First-principles data

sX-LDA predicts that PtS (space group P42/m) has a calculated band-gap energy of 1.11 eV. In experiments on PtS (tetragonal, B17, P42/mmc), the optical gap is 0.8 eV (polycrystal). revPBE0 predicts that AgHg$_2$GaTe$_4$ (space group No. 121) (-2.25% biaxial strain in the (001) plane, other dimensions held) has a calculated band-gap energy of 1.30 eV.